DFT results

IrAl6Ge2 (P-62m, hexagonal) was studied in DFT-r2SCAN, where its DOS at E_F with SOC equals 0.17 per eV per atom.
Hf4FeCo3 (I4/mmm, tetragonal) was studied in DFT-r2SCAN, where its saturation magnetisation μ_0M_s equals 0.29 T and its spin polarization at E_F equals 65 %.
Ba3Sc2O5I2 (I4/mmm, tetragonal) was studied in r²SCAN+rVV10, where its electron DOS effective mass equals 1.4 m₀, its CB effective density of states at 300 K equals 4.3e+19 per cm³, its energy difference between the first and second conduction bands equals 0.10 eV, its valence-band hole effective mass equals 1.4 m₀, its m*_DOS,h equals 2.6 m₀ and its VB effective density of states at 300 K equals 1.1e+20 per cm³.
NaH2PO4·2H2O (P212121, orthorhombic) was studied in DFT-HSE06, where its calculated direct gap E_g^dir equals 7.24 eV and its calculated band gap in the presence of spin-orbit coupling equals 7.24 eV.
Within DFT-HSE06, KGeAs (P63mc, hexagonal) is found to have a calculated band gap of 0.92 eV.
Within DFT-HSE06, Na6Ge2Se7 (C2/c) is found to have a calculated band gap of 2.68 eV.
Mn2Pd6Sn (P-1, triclinic) was studied in DFT-r2SCAN, where its density of states at the Fermi level equals 0.36 per eV per atom.
K3Pr3ZrS8 (R-3m, rhombohedral) was studied in r²SCAN+rVV10, where its effective mass of holes in the a–b plane equals 0.69 m₀ and its effective hole mass along the crystallographic c axis equals 7.0 m₀.
Sr2La2MgRu3O12 (P21/c, monoclinic) was studied in DFT-r2SCAN, where its ΔE_f equals -2.45 eV atom⁻¹.
Within DFT-r2SCAN, La5ZnPb3 (P63/mcm, hexagonal) is found to have an average net Bader charge per La atom of 1.22 e, an average net Bader charge per Zn atom of -0.82 e and an average net Bader charge per Pb atom of -1.76 e.
Ca3Mg2Au3 (P63/mcm) was studied in DFT-r2SCAN, where its calcium electric field gradient (V_zz) equals -1.21 ×10²¹ V/m², its quadrupole asymmetry parameter for calcium equals 0.63, its Ca NQCC (absolute value) equals 1.19 MHz, its highest Ca NQR frequency equals 0.245 MHz, its magnesium electric field gradient (V_zz) equals -0.49 ×10²¹ V/m² and its quadrupole asymmetry parameter for magnesium equals 0.00.
HfZrZn (I4mm, tetragonal) was studied in DFT-r2SCAN, where its volume equals 20.0 Å^3/atom.
CrSn2Se4 (Pbam, orthorhombic) was studied in DFT-r2SCAN, where its bulk modulus K equals 19 GPa.
Within DFT-r2SCAN, Rb2Te2O7 (Pbam, orthorhombic) is found to have an electron effective mass along a of 0.45 m₀, a c-axis electron effective mass of 0.49 m₀ and an electron effective mass m_e* along the b direction of 0.78 m₀.
MgZrAu2Ga2 (P-6m2, hexagonal) was studied in DFT-r2SCAN, where its Zr NQCC (absolute value) equals 5.33 MHz, its highest Zr NQR frequency equals 1.60 MHz, its gallium electric field gradient (V_zz) equals 9.32 ×10²¹ V/m², its quadrupole asymmetry parameter for gallium equals 0.00, its Ga NQCC (absolute value) equals 38.5 MHz and its highest Ga NQR frequency equals 19.3 MHz.
Within r²SCAN+rVV10, Ba4TeS3 (Cmmm, orthorhombic) is found to have an effective hole mass along the crystallographic c axis of 0.38 m₀, a hole effective mass along the a axis of 0.86 m₀ and a m_h* (∥ b) of 4.0 m₀.
Within DFT-r2SCAN, HfZr3Ge2 (Fmm2, orthorhombic) is found to have a density of states at the Fermi level of 0.46 per eV per atom.
antiperovskite Sc3PbB was studied in DFT-r2SCAN (remark: metallic, and in good metals electrons carry most of the heat), where its Pugh ratio (K/G) equals 1.17, its speed of sound (longitudinal) equals 5.60 km s⁻¹, its speed of sound (transverse waves) equals 3.54 km s⁻¹, its average speed of sound equals 3.90 km s⁻¹, its Debye temperature T_D equals 425 K and its amorphous limit of the lattice thermal conductivity equals 0.95 W m-1 K-1.
Within DFT-r2SCAN, YPt6Cu6 (Immm) is found to have a volume of 14.4 Å^3/atom.
SrCuScS3 (Cmcm, orthorhombic) was studied in DFT-r2SCAN, where its ΔE_f equals -1.86 eV atom⁻¹.
FeC6O4Cl2·3H2O (C2/c, monoclinic) was studied in r²SCAN+U+rVV10, where its ΔE_f equals -0.81 eV atom⁻¹.
Within DFT-HSE06, Na4Pd(PO4)2 (C2/m) is found to have a calculated direct gap E_g^dir of 4.17 eV and a calculated band gap in the presence of spin-orbit coupling of 4.12 eV.
K5UBr8 (I-4, tetragonal) was studied in r²SCAN+U, where its potassium 3p occupation number per atom equals 6.0, its potassium 3p band centre (filled states only, valence band top at zero) equals -13.74 eV, its uranium 6d occupation number per atom equals 1.7, its uranium 5f occupation number per atom equals 3.2, its uranium 5f band centre (filled states only, valence band top at zero) equals -0.17 eV and its bromine 4p occupation number per atom equals 5.6.
CuNiF4 (Pc, monoclinic) was studied in DFT-HSE06, where its calculated direct gap E_g^dir equals 4.54 eV.